Simulation summary

| compound | symmetry | system | method | remark | result |
|---|---|---|---|---|---|
| W | Im-3m | Ta on W's site at the 1/2⟨111⟩ 71° mixed dislocation, Burgers vector 1/2⟨111⟩, line along ⟨111⟩, glide plane (110), one defect per 8.2 Å of line | GGA-PBEsol | the same calculation in r2SCAN missed its lab check | defect–dislocation binding energy, positive for attraction 0.24 eV |
| interstitial O near the interface of SiO2 on Si0.75Ge0.25(110) strained to Si | - | 8.7 Å into the Si0.75Ge0.25 from interface 1, bonded to 2 Si at charge 0 | r²SCAN | one site in one model; shallow levels aren't counted | stable charge state q for E$_F$ anywhere in the Si$_{0.75}$Ge$_{0.25}$ band gap 0.00 e |
| WSe2 | - | recoiling W atom, 2H polytype, bonded to 6 Se, 150-atom cell at 0 K, at r2SCAN+rVV10's lattice, kicked along [-1 0.5 0.5 0.29], 24° from pointing at a bonded neighbour, on a line that passes 1.0 Å from the Se atom 2.3 Å ahead, one trajectory after a recoil of 35.7 eV | r²SCAN | not checked against measurements | maximum potential energy along the trajectory relative to the perfect crystal 27.10 eV |
| CH$_3$CH(CH$_3$)C(CH$_3$)CH$_3$/RuAl(110) with mixed Al/Ru termination | - | - | rev-vdW-DF2 | some starts fell apart, so it may be short-lived | shortest C-Ru distance (adsorbate C, surface Ru) 2.25 Å; shortest H-Ru distance (adsorbate H, surface Ru) 1.74 Å; longest carbon-carbon bond length in the adsorbate 1.54 Å; d_C–H of the adsorbed species 1.29 Å |
| the reaction CH2C(O)CHC(O)O* → CH2C(O)CHCO* + O* on Rh(100) | - | - | optB88-vdW//rev-vdW-DF2 | the same calculation in rev-vdW-DF2 missed its lab check | activation barrier relative to the adsorbed reactant 1.19 eV |
| beta-Si3N4 | P63/m | K on Si's site, charge -3, K relaxed off the site, like an interstitial beside a vacancy, no free-carrier scattering, averaged over directions | r2SCAN + T-matrix and Boltzmann transport | this method missed its lab check on dopants that give free carriers; the defect's scattering is probably a little low; rough, as it's largely extrapolated to long waves; this method makes the pure crystal's conductivity far too high; rough, as a distortion around the defect is nearly unstable | phononic thermal conductivity at room temperature with 1 × 10²¹ defects per cubic centimetre 28.4 W m-1 K-1 |
| amorphous Ga-Zn oxide (Ga:Zn = 1:2) | - | O atom (bonded to 2 Ga and 2 Zn; 3.75 Å from the defect) at an O vacancy (charge +2; the missing O was bonded to 4 Zn; nearest metals Zn at 2.4 Å, Zn at 2.5 Å, Zn at 2.7 Å, Zn at 2.8 Å and Zn at 3.2 Å) | r²SCAN | not checked against measurements; a learned potential made the glass; without the cell's charged background, about 0.2 eV higher per unit of positive charge; with the core hole its sign may differ | initial-state O 1s core-level binding energy shift relative to the O average in the defect-free film 0.17 eV; initial-state oxygen 1s core-electron binding energy minus that of the same atom without the defect 0.08 eV |
| wet-etch step in which H$_3$PO$_4$ in water breaks the Ga-N bond of the GaN cluster model GaCl$_2$(H$_2$O)-NH$_2$ | - | pathway with the entering group first bound to the metal, at 1 M etchant with 3 more explicit waters | PBE0-D3(BJ)/SMD//B3LYP-D4 | this method missed its lab check; includes the metal's uptake of water; the metal may hold too few waters | Gibbs free energy of the reactant complex relative to the separated reactants at 25 °C 13.4 kJ mol⁻¹; free energy at 25 °C of the intermediate with the bond unbroken and a new non-aqua ligand on the metal centre, relative to the isolated reactants -3.1 kJ mol⁻¹; Gibbs free energy of TS2 (Ga–N bond cleavage) relative to the separated reactants at 25 °C 35.9 kJ mol⁻¹ |
| GaMe3 adsorbed on hydroxylated α-Al2O3(0001), with 5.1 terminal OH and 5.1 bridging OH per nm² | - | coverage 0.73 × 10¹⁴ cm⁻², molecular state | r2SCAN+rVV10 | - | shortest adsorbate–surface Ga–O distance 2.10 Å; largest Ga-C bond length change upon adsorption 0.029 Å |
| adsorbed atomic N on GaAs(110) with all top Ga sites OH-terminated and all top As sites H-terminated (one per site) | - | adsorbate loading of 0.74 per nm² | HSE06-D3//r2SCAN+rVV10 | not checked against measurements; the surface is metastable, as it has a lower form; at best metastable, as a reacted form is lower in r2SCAN+rVV10; a bond of the surface opens | adsorption energy, defined as E(adsorbate/surface) − E(surface) − E(free adsorbate) -3.01 eV; adsorption energy referenced to half a gas-phase N$_2$ molecule 1.90 eV |
| ZrSiO4 | I41/amd | P on Si's site next to a vacancy of Zr, charge 0, spin 1/2, about C1 symmetry, nucleus: Zr with 8 O at 2.12 to 2.28 Å, 4.22 Å from the atom with the most spin | DD-PBE0 on HSE06 geometries | this charge is never the stable one; the isotropic part lacks core polarization | b(⁹¹Zr) (axial hf coupling, A∥ = a + 2b) -0.14 MHz |
| an O vacancy near the interface of SiO2 on Si(001) | - | 5.3 Å into the amorphous SiO2 from interface 1 | HSE06 | one site in one model; a metastable level; this method missed its lab check | (+2/+1) charge transition level above the Si VBM 0.01 eV |
| perovskite SrTiO$_3$ with 1 Sr replaced by Ba and 1 Ti by Zr in a supercell of 8 formula units | - | one quasi-random cell, stress-free, space group R3 | r2SCAN+rVV10 | not checked against measurements | average distance from Zr to its bonded neighbors 2.061 Å; shortest Zr bond length 2.052 Å; effective co-ordination number of zirconium 6; largest Zr displacement magnitude u$_{max}$ from ideal positions 0.03 Å; largest O displacement magnitude u$_{max}$ from ideal positions 0.28 Å |
| scandium and hydrogen co-doped monoclinic ZrO$_2$ (P21/c) with cation-site and anion-site dopant fractions of 6.25% and 3.12% respectively | - | zero stress, one Zr$_{30}$Sc$_2$O$_{62}$H$_2$ special quasirandom structure (SQS) | HSE06 | - | direction-averaged clamped-strain static permittivity 18.7; lowest principal static κ at fixed strain 16.0; intermediate principal component of the static permittivity tensor (clamped) 19.5; maximum principal value of the clamped static dielectric tensor (constant strain) 20.6 |
| anatase-TiO$_2$ (101) surface without adsorbates | - | reaction MoO2Cl2 → MoO2Cl* + Cl* (dissociative adsorption), 1.16 nm² surface cell | r2SCAN+rVV10 | this method missed its lab check on barriers; a lower path may exist | activation barrier relative to the adsorbed state 0.22 eV; overall barrier height, largest energy difference between any state and a later, higher one 0.22 eV |
| a-HfO$_2$ surface, F surface density 6.7 nm⁻² | - | ligand transfer F* + Al(CH3)3 → CH3* + AlF(CH3)2, which hands CH3 to a top Hf atom (originally bonded to 5 F and 1 O), 1.19 nm² surface cell | rev-vdW-DF2//r2SCAN+rVV10 | not checked against measurements; one patch of a glass that a learned potential made; the surface is metastable, as it has a lower form | E(most strongly bound state found) − E(separated reactants) -1.85 eV; ΔE$_{rxn}$ from the most strongly bound state found to the separated products 2.02 eV |
| (110) superlattice composed of the perovskites CaTiO$_3$ and CaZrO$_3$ | - | 1/1 cation monolayers per period, no external stress, P21/c phase, a ≤ b in pseudocubic notation | LDA | not checked against measurements | a-axis length 3.850 Å; b-axis lattice constant 3.855 Å; unit cell parameter c 3.923 Å; unit-cell volume per formula unit (V/Z) 58.20 Å3; mean interoctahedral B–X–B bond angle 147.2 degrees; maximum deviation from 90° of the angles between lattice vectors 1.7 degrees |
| reaction MoH2Cp2* → MoH2(cyclo[CCHCHCHCH])(Cp)* + H* on Mo(110) precovered with 10.3 CO per nm² | - | surface cell area 1.75 nm² | RPBE//rev-vdW-DF2 | the barrier may be far too high, as the path may not begin at the reactant's lowest pose | ΔE$_{TS}$ relative to the clean surface (gas-phase reference for both) 4.48 eV |
| MoOI$_2$–MoSi$_2$(110) adsorption system (tetragonal substrate, molybdenum/silicon surface termination) | - | - | rev-vdW-DF2 | - | shortest Mo-Si distance (adsorbate Mo, surface Si) 2.29 Å; minimum Mo(ads)-Mo(surf) bond distance 2.73 Å; shortest I-Mo distance (adsorbate I, surface Mo) 2.84 Å; shortest O-Si distance (adsorbate O, surface Si) 1.75 Å; shortest O-Mo distance (adsorbate O, surface Mo) 2.11 Å; max. Mo-I bond length (adsorbate) 2.98 Å |
| a Si dangling bond (backed by three C) near the interface of Al2O3 on 4H-SiC(0001) | - | 0.9 Å into the 4H-SiC from interface 1, the Si face, (0001), of 4H-SiC against Al2O3, total charge 0, reaction: Si-H + H′2 → Si-H′ + HH′ | r2SCAN+rVV10 | one path at one site in one model; the same calculation in HSE06 missed its lab check | forward activation energy 1.82 eV; activation energy of the reverse reaction 1.81 eV; total-energy change from initial to final state 0.01 eV |
| amorphous form of In$_2$O$_3$ | - | In atom (bonded to 6 O; 2.99 Å from the defect) at interstitial H (charge +1; as a hydroxyl; nearest metals In at 2.5 Å, In at 2.6 Å, In at 2.7 Å, In at 2.8 Å and In at 3.0 Å) | HSE06 on r2SCAN geometries | such values missed their lab check, which had only other elements; a learned potential made the glass | ¹¹⁵In C_Q -249 MHz |
| HfSiO$_4$ | #141 | Y$_\text{Hf}$–P$_\text{Si}$ complex, ground-state structure at each charge state q | DD-r2SCAN | its two charges lie on unlike sites or axes; not checked against measurements | E(0/-2) - E$_{VBM}$ 6.94 eV; pressure coefficient of ε(0/-2) − E$_V$ 23 meV/GPa; pressure coefficient of the energy separation from the (0/-2) level up to the CBM 1 meV/GPa |
| O$_2$* dissociation to 2 O* on Ir(111) + 2.5 Me-amd/nm² | - | 1.61 nm² cell, Me-amd: N,N'-dimethylacetamidinate | optB88-vdW//rev-vdW-DF2 | the same calculation in rev-vdW-DF2 missed its lab check on clean surfaces' barriers; an adsorbed state may be short-lived | activation barrier relative to the adsorbed reactant 0.03 eV |
| dissociation of [Sn(C$_2$H$_8$NO)(OH)(H$_2$O)$_3$]²⁺ into [Sn(C$_2$H$_7$NO)(OH)(H$_2$O)]⁺, H⁺ and 2 H$_2$O in water | - | ligand, in any protonation state: ethanolamine | r2SCAN-D4/SMD//B3LYP-D4 with no outer waters and a literature proton hydration energy | the same calculation in ωB97M-V/SMD missed its lab check; the method's mean absolute error on like measurements is 4.0 log units | −log K$_a$ at 25 °C 0.0 |